Calculated properties

At the HSE06 on r²SCAN geometries level, ruthenium interstitial in amorphous hydrogenated silicon, 10 at.% hydrogen (Fermi level at mid-gap) (remark: not checked against measurements; a learned potential made the glass) shows a q of the most stable charge state of 0.00 e.
According to r2SCAN, a Zn atom (bonded to 4 O at 1.93 to 2.06 Å) in amorphous InGaZnO4 (defect-free, quenched sample 1) (remark: such values missed their lab check; a learned potential made the glass) has a ⁶⁷Zn NQCC (C_Q) of -20.4 MHz and a quadrupolar asymmetry parameter ηQ of 0.23.
According to rev-vdW-DF2, a (110)-oriented surface of cobalt monosilicide (CoSi) (P213) (outer planes as cut: Si/CoSi/Co/Co at depths of 0.0/0.6/1.2/1.5 Å) (remark: not checked against measurements) has a WF of 5.1 eV. When CoSi (P213) is measured, the work function is 4.87 eV (polycrystal).
According to DD-RSH-CAM, As substituting for Zn in zinc-blende ZnTe (remark: spin-orbit coupling matters here, and is left out) has a (+1/0) charge transition level above the VBM of 1.42 eV, a (+1/0) charge transition level below the CBM of 1.39 eV, a (0/-1) charge transition level above the VBM of 1.72 eV, a (0/-1) charge transition level below the CBM of 1.09 eV, a (-1/-3) charge transition level above the VBM of 2.36 eV and a (-1/-3) charge transition level below the CBM of 0.45 eV. When ZnTe (F-43m) is measured, the defect level above the valence band is 79 meV (for As, acceptor).
At the B2GP-PLYP-D3(BJ)//ωB97X-D3(BJ) level, dissociative electron attachment to gas-phase Cu(OAc) giving Cu⁻ + OAc (remark: not checked against measurements) shows a thermodynamic threshold energy at 0 K of 2.35 eV.
According to r2SCAN, N occupying the oxygen site in amorphous 1:1:2 In-Ga-Zn oxide (at an O site originally bonded to Zn at 1.92 Å, Zn at 1.95 Å, In at 2.11 Å, Fermi level at the conduction band minimum, against ½N2 and ½O2) (remark: a learned potential made the glass; not checked against measurements, and a related check on crystals missed; one site in one model; includes a lasting rearrangement of the glass) has a defect formation energy, q = +1 of 4.80 eV.
At the r²SCAN+rVV10 level, a surface O atom (bonded to 3 Hf, and to Si of the adsorbate; 1.1 Å below the adsorbate-free surface's top heavy atom) beside intact adsorbed SiH3(NiPr2) on surface-hydroxylated m-HfO2(-111) (2.3 OH_t and 2.3 OH_br per nm²) (coverage 0.76 per nm²) shows a minimum O–Hf bond length of 2.25 Å, a longest O–Hf bond length of 2.39 Å and an oxygen–silicon bond distance to the adsorbate of 1.72 Å.
According to ωB97M-V/C-PCM//B3LYP-D4, the aqueous oxidation of the Si-H bond of Si(SiH3)3-H (a cluster model of silicon) by H2O2 with F⁻ (3 further explicit waters, etchant at 1 mol/L, its parts already together, a second alternative to the lowest path found, one-step oxidation) (remark: this method missed its lab check) has an activation free energy at 25 °C (largest rise from the reactants or any earlier minimum) of 138.8 kJ mol⁻¹.
According to r2SCAN, the fcc Ir(111)/TiN(111)/fcc Ir(111) junction with 7 atomic layers of N-terminated rock-salt TiN (listed from the bottom up, matched at 16:13:16 surface cells, strained by up to 0.5%, each crystal's close-packed rows turned from the last one's by 14° then 14°, the two leads twinned) (remark: an idealized interface; a lower structure may exist) has a d_int (TiN to upper Ir) of 1.87 Å, a min. N-Ir interatomic distance, TiN/Ir (top interface) of 1.98 Å and a min. Ti-Ir interatomic distance, TiN/Ir (top interface) of 2.95 Å.
According to r2SCAN, a freestanding (112) thin film (t = 1.12 nm) of tantalum monoarsenide (TaAs) (I41md) (10 atomic layers, unlike faces with the top one Ta-terminated, 300 K, current along [1-10]) (remark: not checked against measurements; magnetic here, unlike the bulk, perhaps spuriously; functionals differ widely on its moments; very sensitive to the Fermi level) has a ballistic conductance per unit width for a Fermi level shift of -0.2 eV of 1.58 G₀/nm, a ballistic conductance per unit width for a Fermi level shift of -0.1 eV of 1.10 G₀/nm, a ballistic conductance per unit width for a Fermi level shift of +0.1 eV of 2.05 G₀/nm and a ballistic conductance per unit width for a Fermi level shift of +0.2 eV of 3.15 G₀/nm.
At the a mean-field microkinetic model on RPBE//rev-vdW-DF2 (worse than guessing on published processes) level, thermal ALD of Ru on Ru(0001) using sequential pulses of Ru(DMBD)(CO)3, O2 and CH3OH (doses: 10 Pa for 2 s then 100 Pa for 10 s then 100 Pa for 10 s, with 5 s purges, dmbd: 2,3-dimethylbutadiene) (remark: this model missed its lab check; the model has no sink for the precursor's carbon, so any that stays limits growth; no growth of Ru, with solid C favoured; that may be false, as this functional puts deposition too far uphill) shows a net Ru atom uptake per ALD cycle at 100 °C of 0.00 atoms/nm².
According to LAK ΔSCF on r²SCAN geometries, an In atom (with a share of the trapped electrons; neighbours O at 2.06, 2.15 and 2.17 Å; nearest metal In at 2.78 Å; 2.25 Å from the defect) at interstitial H (charge -1; as a hydroxyl; nearest metals In at 2.3 Å, In at 2.7 Å, Zn at 2.8 Å, In at 2.8 Å and Zn at 3.0 Å) in amorphous oxide of In and Zn in the atomic ratio 1:1 (remark: not checked against measurements; a learned potential made the glass; it may ionize in a larger cell; metals trap two of the electrons, and in HSE06 such forms are almost never as stable as charge +1; includes a lasting rearrangement of the glass; without the cell's charged background, about 0.2 eV higher per unit of positive charge) has an In 3d core-level shift (CLS) from the mean In binding energy in the pristine film of -0.20 eV.